| compound | symmetry | system | functional | average lattice thermal conductivity at 300 K for a grain size of 20 nm (BTE, machine-learning potential) [W m-1 K-1] |
|---|---|---|---|---|
| PtGeS | No. 29 | temperature: 300, grain: 20 | Boltzmann equation in PET-MAD, on a structure that the potential relaxed and DFT didn't | 4.15 |
| ZnAlAsSe | R3m | temperature: 300, grain: 20 | Boltzmann equation in PET-MAD, on a structure that the potential relaxed and DFT didn't | 3.92 |
| Al$_3$MoO$_6$ | No. 146 | temperature: 300, grain: 20 | Boltzmann equation in PET-OMat, on a structure that the potential relaxed and DFT didn't | 4.51 |
| NbRhGe | No. 216 | temperature: 300, grain: 20 | Boltzmann equation in PET-MAD, on a structure that the potential relaxed and DFT didn't | 7.91 |